Calculated properties

GGA-PBEsol predicts that ThMn2B6 (Immm, #71) has an average linear CTE at 300 K from full quasi-harmonic PBEsol calculations of 5.2 ×10⁻⁶ K⁻¹ and a PBEsol percentage of the other modes' thermal expansion cancelled at 300 K by phonons that stiffen on expansion of 0.0 %.

r²SCAN predicts that sodium chlorate (NaClO3) (P2_13, #198) has a calculated smallest direct band-gap energy Eg,dir of 6.23 eV.

r²SCAN gives Rb2UHfO6 (P4/mmm) a total magnetic moment per atom of 0.0 Bohr magnetons per atom.

GGA-PBE gives SrOs2Si2 (I4/mmm, #139) a mean atomic volume of 18 Å^3/atom.

r²SCAN+rVV10 predicts that Li3Al2 (R-3m, #166) has a current spin polarisation (positive for majority spin) of 0.0 %, a root mean square Fermi velocity of 9.78 10⁵ m/s, a smallest principal plasma frequency of 5.14 eV, a resistivity × mean free path (ρλ) of 16.9 10⁻¹⁶ Ω m², a resistivity times electron mean free path along the axis where the product is smallest of 16.1 10⁻¹⁶ Ω m² and a ρλ figure of merit along the least favorable axis of 18.9 10⁻¹⁶ Ω m².

r²SCAN+U gives Li2FeVO4 (P1) an E_f of -2.2 eV per atom.

GGA-PBEsol gives Rb3Au3P2 (R-3m, #166) (temperature: 600, doping: 19) a conductivity effective mass m*c for 10¹⁹ cm⁻³ n-type doping at 600 K of 0.46 mₑ, a Nv*K* for 10¹⁹ electrons/cm³ at T = 600 K of 5.1, a best-axis power factor S²σ at optimal electron doping at 600 K for a relaxation time of 10 fs of 44.7 μW/(cm K²), a transport effective mass at a hole density of 10¹⁹ cm⁻³ and 600 K of 0.96 mₑ, a p-type complexity factor Nv*K* at 600 K and p = 10¹⁹ cm⁻³ of 3.1 and a p-type PF_max (best axis, 600 K, τ = 10 fs) of 32.9 μW/(cm K²).

phonons alone in r²SCAN, at 300 K predicts that NaHg2 (P6/mmm) has an electron λ_mfp (300 K, r2SCAN) of 6.6 nm.